Computed values

Nb2Ru (space group P-3m1), under 2 GPa pressure by r2SCAN => lowest optical phonon at the zone centre (negative if imaginary) 173.2 cm⁻¹
HgInPTe (space group R3m), (10-10) biaxial strain, ε∥ = +3%, ε⊥ = 0 by PBEsol => lowest optical phonon at the zone centre (negative if imaginary) 34.50 cm⁻¹
D022 Al3V (space group I4/mmm) by HSE06 => density of states within about 0.2 eV of the Fermi level 0.137 states/eV per atom
As2Cu2MgSr (space group P-3m1) by PET-OMat-S (machine-learned potential) => shear modulus (Hill average) 22.92 GPa, Young's modulus (Hill average) 61.53 GPa, elastic constant C11 163.0 GPa, elastic constant C12 53.05 GPa, elastic constant C13 35.13 GPa, elastic constant C33 70.01 GPa